First-principles data

We ran r2SCAN + Landauer transport on Mn at the Σ17 (410)[001] symmetric tilt grain boundary in fcc Cu (Cu-site substitution, solute areal density 3.79 nm⁻²) (remark: this method missed its lab check on pure metals' clean boundaries; the functionals differ widely on the added resistance; what a magnetic solute adds depends strongly on the functional; may not be converged) and found that its specific resistance, ↑ spin channel only is 0.262 fΩ m² and its spin-down channel area-specific resistance is 0.382 fΩ m².
When Mn at the Σ5 (001) twist grain boundary in fcc Rh (substituting for Rh, 1.38 solute atoms per nm²) is calculated with LDA + Landauer transport (remark: the same calculation in r2SCAN missed its lab check on pure metals' clean boundaries; what a magnetic solute adds depends strongly on the functional; may not be converged), the specific resistance, ↑ spin channel only is 0.881 fΩ m² and the spin-down channel area-specific resistance is 0.934 fΩ m².
We ran PBEsol + Landauer transport on the C40 VSi2(0001)/F/C40 VSi2(0001) junction with 7 F atoms/nm² (sequence from the lowest layer up, close-packed atomic rows parallel to each other) (remark: the same calculation in r2SCAN missed its lab check on sharp joins of pure metals; an idealized interface; its magnetic state is unsure; a lower structure may exist) and found that its specific resistance, ↑ spin channel only is 10.1 fΩ m² and its spin-down channel area-specific resistance is 11.4 fΩ m².
We ran r2SCAN + Landauer transport on NiAl (CsCl prototype) with Al replaced by Mn at the Σ5 [001](310) STGB (solute coverage 3.86 atoms/nm²) (remark: this method missed its lab check on pure metals' clean boundaries; what a magnetic solute adds depends strongly on the functional; may not be converged) and found that its specific resistance, ↑ spin channel only is 1.12 fΩ m² and its spin-down channel area-specific resistance is 1.50 fΩ m².
When the bcc Mo(110) / about 7 Å of melt-quenched MoO2 / fcc Cu(111) junction (the lowest in energy of 3 small samples, listed from the bottom up, matched at 11:14 surface cells, strained by up to 1.7%, each crystal's close-packed rows turned from the last one's by 4°) is calculated with LDA + Landauer transport (remark: the same calculation in r2SCAN missed its lab check on sharp joins of pure metals; a learned potential made the glass; the film has reacted with the leads; its magnetic state is unsure), the specific resistance, ↑ spin channel only is 8.87 fΩ m² and the spin-down channel area-specific resistance is 9.69 fΩ m².
When the Σ3 (552)/(112)[1-10] asymmetric tilt GB in RuAl with the CsCl structure is calculated with r2SCAN + Landauer transport (remark: this method missed its lab check on pure metals' clean boundaries), the specific resistance, ↑ spin channel only is 3.30 fΩ m² and the spin-down channel area-specific resistance is 3.16 fΩ m².
When Mn at the (10-13)[1-210] symmetric tilt grain boundary in hcp Ru (Ru-site substitution, solute areal density 1.5 nm⁻²) is calculated with r2SCAN + Landauer transport (remark: this method missed its lab check on pure metals' clean boundaries; the functionals differ widely on the added resistance; what a magnetic solute adds depends strongly on the functional; may not be converged), the specific resistance, ↑ spin channel only is 0.713 fΩ m² and the spin-down channel area-specific resistance is 0.736 fΩ m².
When the Mn-on-Si substitutional defect at a C11b MoSi2 (112)/[1-10] symmetric tilt boundary (solute coverage 1.22 atoms/nm²) is calculated with LDA + Landauer transport (remark: the same calculation in r2SCAN missed its lab check on pure metals' clean boundaries; the functionals differ widely on the added resistance; what a magnetic solute adds depends strongly on the functional; the functionals differ on the solute's moment; may not be converged; sensitive to the cell, as the crystal has few channels), the specific resistance, ↑ spin channel only is 101 fΩ m² and the spin-down channel area-specific resistance is 19.5 fΩ m².
When the bcc-Mo(110)/fcc-Cu(111) interface at an interfacial O coverage of 45.2 atoms nm⁻² (stacking from bottom to top, 11:14 coincidence cell, strain ≤ 1.7%, close-packed rows rotated by 4° from one crystal to the next) is calculated with PBEsol + Landauer transport (remark: the same calculation in r2SCAN missed its lab check on sharp joins of pure metals; an idealized interface; its magnetic state is unsure; a lower structure may exist), the specific resistance, ↑ spin channel only is 32.8 fΩ m² and the spin-down channel area-specific resistance is 27.5 fΩ m².
When the Σ9 (114)[1-10] symmetric tilt grain boundary in rock-salt HfN is calculated with r2SCAN + Landauer transport (remark: this method missed its lab check on pure metals' clean boundaries; may not be converged), the specific resistance, ↑ spin channel only is 4.76 fΩ m² and the spin-down channel area-specific resistance is 4.93 fΩ m².
When Co segregated to the Σ11 (113)[1-10] symmetric tilt GB in face-centred cubic Ir (Ir-site substitution, solute areal density 8.16 nm⁻²) is calculated with LDA + Landauer transport (remark: the same calculation in r2SCAN missed its lab check on pure metals' clean boundaries; what a magnetic solute adds depends strongly on the functional; may not be converged), the specific resistance, ↑ spin channel only is 0.838 fΩ m² and the spin-down channel area-specific resistance is 0.706 fΩ m².
We ran r2SCAN + Landauer transport on the Mn-doped Σ9 (114)[1-10] symmetric tilt grain boundary in bcc Mo (Mo-site substitution, solute areal density 4.75 nm⁻²) (remark: this method missed its lab check on pure metals' clean boundaries; what a magnetic solute adds depends strongly on the functional; the functionals differ on the solute's moment; may not be converged) and found that its specific resistance, ↑ spin channel only is 2.09 fΩ m² and its spin-down channel area-specific resistance is 1.54 fΩ m².